Calculated properties

* amorphous SiO2 with 4.1 Si-CH3 groups/nm², F atom (in C5H2F6O2; bonded to C; one of 6 alike) of reacted hexafluoroacetylacetone (enol) (turned into C6H5F6O2 (with CH3 from the slab, on Si)), coverage 0.69 per nm²: HSE06 ΔSCF on r2SCAN+rVV10 geometries (remark: not checked against measurements; one small patch, and a learned potential made the glass; other products may be lower) core-level F 1s binding-energy shift (relative to F bonded to C in gaseous Hhfac, a mean over 6 such atoms) -1.36 eV
* a-In–Ga–Zn–O with cation ratio In:Ga:Zn = 5:1:6, O atom (neighbours In at 2.09 Å (which has 5 O), Zn at 2.09 Å (5 O), In at 2.15 Å (6 O), In at 2.20 Å (6 O)), defect-free, quenched sample 7, 1 eV broadening, energy scale calibrated to ZnO's measured peak: r2SCAN with half a core hole (remark: not checked against measurements; a learned potential made the glass) peak cross-section of the O K-edge absorption (1st of 4 peaks) 0.64 Mb, peak cross-section of the O K-edge absorption (2nd of 4 peaks) 0.76 Mb, peak cross-section of the O K-edge absorption (3rd of 4 peaks) 0.98 Mb, peak cross-section of the O K-edge absorption (4th of 4 peaks) 0.89 Mb
* ZnSe, Rh_{Zn}: r²SCAN Bader charge of the Rh atom (defect charge +2) 0.41 e, Bader charge of the Rh atom (defect charge +1) 0.42 e, Bader charge of the Rh atom (defect charge 0) 0.43 e, Bader charge of the Rh atom (defect charge -1) 0.22 e
* MoO2Br2* + Al* → MoO2Br* + AlBr* on Mo(321) (5.4 Al/nm² precoverage), 1.11 nm² cell: optB88-vdW//rev-vdW-DF2 (remark: the same calculation in rev-vdW-DF2 missed its lab check on clean surfaces' barriers; it may split as it lands) activation barrier from the separately adsorbed reactants 0.30 eV
* 4H-SiC, As_{Si}–V_{Si} pair, on the quasi-cubic site of Si and the quasi-cubic site of Si, net spin 2 μB at charge -1 and 1 μB at charge -2: HSE06 (remark: the spin is unsure; such values missed their lab check) emission width at 0 K (electron capture at charge -1) 0.36 eV, emission width at 0 K (hole capture at charge -2) 0.37 eV
* P on Si's site with added H near the interface of pseudomorphic Si0.5Ge0.5 on Si(001), 3.4 Å into the Si from interface 1: r²SCAN (remark: one site in one model; the passivant doesn't stay bonded at the defect; its depth differs with its charge; this method missed its lab check) Si-H bond length (charge state 0) 1.632 Å, harmonic Si-H stretch wavenumber (charge state 0) 1309 cm-1, harmonic Si-D stretch wavenumber (charge state 0) 942 cm-1, anharmonic Si-D stretch wavenumber (charge state 0) 875 cm-1
* Al(C2H5)2(dmap) adsorbed on Al/Cu-terminated η2-CuAl(001) (axes b < c < a), dmap: 1-dimethylamino-2-propoxide: rev-vdW-DF2 longest C-C bond length within the adsorbate 1.54 Å, Al-O bond length within the adsorbate 1.90 Å, C-O bond length within the adsorbate 1.45 Å, longest C-N bond length within the adsorbate 1.50 Å
* clean GaN(0001) 2x2, Ga adatom model, reaction AsH3(g) → AsH2* + H* (dissociative adsorption; AsH2 goes to the Ga rest atom and H to the Ga adatom) at an adatom and the nearest rest atom (bare Ga and bare Ga), 1.05 nm² cell: r2SCAN+rVV10 zero-point correction to the activation barrier (from the adsorbed state) -0.12 eV, zero-point correction to the transition-state energy (relative to the separated reactants) -0.04 eV, zero-point correction to the adsorption energy before reaction 0.08 eV, zero-point correction to the reaction energy (from the separated reactants to the product) 0.04 eV
* adsorbate-free Ir (111) facet, C atom (bonded to 3 H and C; one of 4 alike) of intact adsorbed Hf(NEtMe)4, coverage 0.63 per nm²: r2SCAN+rVV10 bond length C-H 1.09 Å, bond length C-C 1.53 Å, height above the adsorbate-free surface's top heavy atom 6.3 Å
* a-In–Ga–Zn–O with cation ratio In:Ga:Zn = 5:1:3, In atom (bonded to 6 O at 2.18 to 2.36 Å), defect-free, quenched sample 6: r2SCAN with semicore states (remark: such values missed their lab check, which had only other elements; a learned potential made the glass) quadrupole coupling C_Q of ¹¹⁵In -187 MHz
* amorphous ternary oxide containing indium and gallium in a mole ratio of 2 to 1, O atom (bonded to 2 In and 1 Ga; 3.30 Å from the defect) at interstitial H (charge +1; as a hydroxyl; nearest metals Ga at 2.4 Å, In at 2.6 Å, Ga at 2.8 Å, Ga at 2.9 Å and In at 3.0 Å): r²SCAN (remark: such values missed their lab check; a learned potential made the glass) quadrupole coupling C_Q of ¹⁷O 4.25 MHz, field-gradient asymmetry η 0.14
* the gas-phase ligand exchange Sn(N(CH3)2)4 + Zn(C2H5)2 → Sn(N(CH3)2)3(C2H5) + Zn(N(CH3)2)(C2H5): transition-state theory with Eckart tunneling on PBE0-D3(BJ)//ωB97X-D3(BJ) (remark: not checked against measurements; overstated, as the saddle lies below the reactants) log10 of the rate constant in cm³ molecule⁻¹ s⁻¹ (100 °C, high-pressure limit) -15.9, log10 of the rate constant in cm³ molecule⁻¹ s⁻¹ (200 °C, high-pressure limit) -16.0, log10 of the rate constant in cm³ molecule⁻¹ s⁻¹ (300 °C, high-pressure limit) -16.0, log10 of the rate constant in cm³ molecule⁻¹ s⁻¹ (400 °C, high-pressure limit) -16.0
* β-phase Si3N4 (0001) surface with areal densities of 6.0 NH2/nm² and 6.0 NH/nm², band of the symmetric N-H stretch of NH2 bonded to Si (one mode per cell) at the reacting site after the step N-H* + Hf(NMe2)4 → N-Hf(NMe2)3* + HNMe2, 1.5 nm² cell: GGA-PBEsol (remark: the product may have lower forms) mean length of the stretching bonds 1.024 Å
* Si(100)-(2×1):H with one H per dimer atom, etch step (*Si)2(*SiH)Si• + HBr(g) → (*Si)2(*SiH)SiBr + H(g) (the dangling bond taking Br from HBr), 1.18 nm² cell: r2SCAN+rVV10 change in the cell's outward dipole (at the transition state, from the surface before the step) -0.18 e Å, Hirshfeld charge of the reacting Si atom (at the transition state) 0.07 e, Hirshfeld charge of the reacting Br atom (at the transition state) -0.08 e, Hirshfeld charge of the reacting H atom (at the transition state) -0.02 e, change in the cell's outward dipole (after the step, with any gaseous product gone, from the surface before the step) -0.12 e Å
* Zn/Hf co-substituted wurtzite AlN with cation-site fractions of 16.7% Zn and 16.7% Hf, (0001) film at +1% biaxial strain, one quasi-random Al32Zn8Hf8N48 cell: r2SCAN+rVV10 mean in-plane stress (positive if tensile) 3.3 GPa
* bare rutile SnO2(110), ordered monolayer of the phosphonic acid C12H11O3P (R-PO(OH)2 → RPO3H* + H*, R = biphenyl-4-yl, H* on a surface anion): rev-vdW-DF2 (remark: not checked against measurements; sensitive to the slab's thickness; a small difference, which magnifies errors; at one density or more, a proton has passed between the heads, so the equation gives their average form; at one density or more, protons moved, so the layer isn't quite the equation's product) reaction energy per added molecule (on going from 2.33 to 3.11 per nm², negative if favourable) -2.7 eV